When arsenic vacancy near the interface of (110)-oriented In0.5Ga0.5As with Al2O3 (5.0 Å into the In0.5Ga0.5As from interface 1, the upper (110) face of In0.5Ga0.5As against Al2O3, at a site bonded to 2 Ga + 2 In) is calculated with HSE06 (remark: one site in one model; one charge is only metastable; includes a wider rearrangement of the stack; not converged with the cell's size; this method missed its lab check; includes rebonding), the vertical level above valence band of In0.5Ga0.5As (charge -1 to -2) is 1.20 eV, the relaxation energy after the vertical transition (charge -1 to -2) is 0.11 eV and the mass-weighted displacement ΔQ between the charge states (-1/-2) is 14.0 amu^½ Å.